Computed values

monoclinic AlGaAs$_{2}$ (Cm, monoclinic) by SCAN (remark: doubtful: it includes the strain energy of another functional's geometry) => formation energy referenced to the P63mc phases of GaAs and AlAs 3.506 meV per atom
monoclinic Al$_{3}$GaAs$_{4}$ (Cm, monoclinic) by optB88-vdW (remark: doubtful: it includes the strain energy of another functional's geometry) => formation energy referenced to the P63mc phases of GaAs and AlAs 2.198 meV per atom